Pd8SbP2 (C2/m, No. 12) by r2SCAN meta-GGA → states at the Fermi level 0.32 per eV per atom
V2MoSn (P4/mmm) by r2SCAN meta-GGA → states at the Fermi level 0.59 per eV per atom
α-tungsten monoboride (I4_1/amd, No. 141) by r2SCAN meta-GGA → states at the Fermi level 0.28 per eV per atom
BaMg2Ag (R3m) by r2SCAN meta-GGA → states at the Fermi level 0.58 per eV per atom
La4RuAg (C2/c) by r2SCAN meta-GGA → states at the Fermi level 1.04 per eV per atom
NbRh3 (P6_3/mmc, No. 194) by r2SCAN meta-GGA → states at the Fermi level 0.60 per eV per atom
K4NaCe3S8 (R-3m, No. 166) by r²SCAN+rVV10 → states at the Fermi level 0.92 per eV per atom
YbH2P2O7 (C2/c, No. 15) by r2SCAN meta-GGA → states at the Fermi level 0.080 per eV per atom
ThNi2H2 (P6/mmm, No. 191) by r2SCAN meta-GGA → states at the Fermi level 0.47 per eV per atom
In3Ga5 (P4/mmm) by r2SCAN meta-GGA → states at the Fermi level 0.42 per eV per atom
SrNiPtGe2 (I-4m2, No. 119) by r2SCAN meta-GGA → states at the Fermi level 0.59 per eV per atom
TiVP2 (P-3m1, No. 164) by r2SCAN meta-GGA → states at the Fermi level 0.55 per eV per atom
Ba3Au2In4 (C2/m) by r2SCAN meta-GGA → states at the Fermi level 0.64 per eV per atom
TiNi15Sb4 (P4/mmm) by r2SCAN meta-GGA → states at the Fermi level 0.79 per eV per atom
YMnB (P4/nmm) by r²SCAN+rVV10 → states at the Fermi level 0.54 per eV per atom
La3Co4Ni2 (C2/m) by r2SCAN meta-GGA → states at the Fermi level 0.56 per eV per atom
NaTiVTe4 (P1, No. 1) by r²SCAN+rVV10 → states at the Fermi level 0.33 per eV per atom
Ca4ZrNb3N8 (R-3m, No. 166) by r2SCAN meta-GGA → states at the Fermi level 0.31 per eV per atom
Pt8Cu2Ga (C2/m, No. 12) by r2SCAN meta-GGA → states at the Fermi level 0.68 per eV per atom
Au4In2Ge (P-1, No. 2) by r2SCAN meta-GGA → states at the Fermi level 0.34 per eV per atom
TiFe6Al (P4/mmm, No. 123) by r2SCAN meta-GGA → states at the Fermi level 0.43 per eV per atom
LaY4Te6 (Cmcm) by r²SCAN+rVV10 → states at the Fermi level 0.38 per eV per atom
Ca2NiGa7 (P-4m2, No. 115) by r2SCAN meta-GGA → states at the Fermi level 0.32 per eV per atom
TaV3C2As2 (P3m1, No. 156) by r2SCAN meta-GGA → states at the Fermi level 0.49 per eV per atom